| Formula | Space group | Method | Remark | Calculated band gap [eV] |
|---|---|---|---|---|
| SrCaPb | R-3m | r2SCAN | - | 0.79 |
| C4O2S4 | P21/c | HSE06+D3 | - | 2.31 |
| CrAl$_{2}$ | I4/mmm | r2SCAN | - | 0.00 |
| Be$_{2}$PtS$_{3}$ | P-4m2 | HSE06 | - | 1.79 |
| BiCuSe2 | P3m1 | HSE06 | - | 0.80 |
| AgBeAlTe3 | Cc | HSE06 | - | 2.55 |
| RbNaTiO3 | Cmcm | HSE06 | - | 5.32 |
| InAsF6 | R-3m | HSE06 | - | 4.70 |
| SbAs2Se3Cl3 | P31m | HSE06 | - | 2.39 |
| CsHoZnSe3 | Cmcm | HSE06 | 4f levels left out | 3.03 |
| NaSi | C2/c | DD-r2SCANH | - | 2.00 |
| NiPtSi$_{2}$S$_{2}$ | P2$_{1}$ | HSE06 | - | 1.18 |
| ZnBe$_{2}$N$_{2}$ | I-4m2 | r2SCAN | - | 2.12 |
| Ba$_{2}$ZnAs$_{2}$ | Ibam | GW (G0W0@r2SCAN) | - | 1.40 |
| RbCoF$_{4}$ | P4/mmm | HSE06 | - | 4.36 |
| RbTlF$_{4}$ | P2$_{1}$/c | HSE06 | - | 4.51 |
| Ta2S4I | P-3m1 | r2SCAN+rVV10 | - | 0.00 |
| LiBH$_{4}$ | P2$_{1}$ | DD-RSH-CAM | - | 10.16 |
| InTh$_{2}$Te$_{6}$ | Immm | r2SCAN+rVV10 | - | 0.00 |
| AgTe$_{3}$I | Pmna | HSE06 | - | 1.55 |
| TiVMo | I4mm | PBE | - | 0.00 |
| Hf$_{7}$O$_{8}$N$_{4}$ | P1 | HSE06 | - | 4.62 |
| CdSO4 | I41/a | HSE06 | - | 4.86 |
| NaLi$_{2}$TaTe$_{4}$ | P-42m | r2SCAN+rVV10 | - | 1.94 |